Within rev-vdW-DF2//r²SCAN+rVV10, the reaction HfCl4 → HfCl4* (between the inhibitors) at a full inhibitor layer of (dimethylamino)dimethyl(octyl)silane (bound by SiMe2(nOct)(NMe2) → SiC12H28N* + ½ H2; 1.9 per nm²) on pristine Ru(0001) (1.57 nm² cell) (remark: not checked against measurements; the inhibitors move aside, over an unknown barrier; the top may be a constrained point on the way into the layer) is found to have a TS energy relative to separated reactants of -0.50 eV and an activation energy from the adsorbed state of 0.00 eV.